Simulation summary

low-temperature monoclinic barium bismuthate (No. 14), under +1.2% shear between [010] and [100] by DFT-PBEsol -> average nearest-neighbour interatomic distance 2.259 Å, minimum first-shell distance around O 2.133 Å, maximum distance from O to its first-shell neighbors 2.300 Å